First-principles data

| Formula | Space group | Theory | Result |
|---|---|---|---|
| Ca2YSbO6 | R3 | r²SCAN | V_zz(Y) 2.33 ×10²¹ V/m²; η_Q(Y) 0.00; V_zz(Sb) 0.71 ×10²¹ V/m²; η_Q(Sb) 0.00; magnitude of the Sb quadrupole coupling constant 9.30 MHz; highest-frequency Sb NQR line 2.79 MHz |
| Hf3ZrO8 | P-1 | r²SCAN | V_zz(Zr) 5.57 ×10²¹ V/m²; η_Q(Zr) 0.04; magnitude of the Zr quadrupole coupling constant 23.7 MHz; highest-frequency Zr NQR line 7.11 MHz |